Calculated properties

Q: What does r²SCAN+rVV10 shifted to the HSE06 gap give for C16H18ClNO2S (P-1)?
A: The refractive index for 589 nm light polarised at an angle of 40° to the a-axis is 1.66, the n(589 nm) at 38° from the b axis is 1.79 and the principal refractive index at 589 nm (axis inclined 33° to c) is 1.84.